Computed values

IrWO$_5$ in Amm2, neutral point defect $\mathrm{V_{W}}$, 28-atom cell
functional: LDA
N(E) within ~0.4 eV of E$_F$: 0.478 states/eV per atom

AuCu3-type ScIn$_3$ in Pm-3m, (111) surface, 7.7 Å film
functional: PET-MAD-S 1.6 (machine-learned potential)
specific surface energy: 0.8 J/m^2

PbSiGe$_2$ in P-4m2, neutral point defect $\mathrm{Pb_{i}}$, 32-atom cell, from the pure elements
functional: r²SCAN
remark: doubtful: it includes the strain energy of another functional's geometry
E$_{form}$: 3.1 eV

SrCaO$_2$ in P-6m2, (11-20) surface, 8.5 Å film
functional: PBE
valence band maximum below the vacuum level: 2.3 eV